r²SCAN gives Cu substituting for Si at the coincidence interface of tetragonal MoSi2(110) with Si-terminated 3C-SiC(111) (one solute atom per 0.71 nm², matched at 4:9 surface cells, rotated by 0.1°, SiC strained by -2% and -2.3%) (remark: not checked against measurements; an idealized interface, with no sites tried inside the SiC) a lowest segregation energy, referenced to a substitutional site in bulk MoSi₂ (negative values favour segregation) of -0.23 eV.
r²SCAN gives As substituting for Si at the coincidence interface of tetragonal MoSi₂(110) with O-terminated α-quartz SiO₂(0001) (1 solute per 1.59 nm², 9:7 surface unit cell match, twist angle 19°, SiO₂ strain 4.4% and 4%) (remark: not checked against measurements; an idealized interface, with no sites tried inside the SiO2; the partner has distorted) a lowest segregation energy, referenced to a substitutional site in bulk MoSi₂ (negative values favour segregation) of -1.01 eV.
r²SCAN gives sulfur substituted on an Mo site at the coincidence interface of tetragonal MoSi₂(110) with ruthenium(0001) (solute replacing Mo at its most open site, area per solute 1.24 nm², 7:19 surface unit-cell matching, misorientation 4.2°, Ru ε = 1.6% / 1.3%) (remark: not checked against measurements; an idealized interface, with no sites tried inside the Ru) an E_seg relative to a substitutional site in bulk MoSi₂ (negative if bound) of -3.17 eV.
r²SCAN gives P replacing Si at the (103)[010] STGB in C11b MoSi₂ (solute coverage of one atom per 0.99 nm²) (remark: not checked against measurements) a lowest segregation energy, referenced to a substitutional site in bulk MoSi₂ (negative values favour segregation) of 0.01 eV.